tetragonal MoAgSi<sub>2</sub> (space group P4/nmm) by DFT (r2SCAN) → volume per atom 14.4 Å3/atom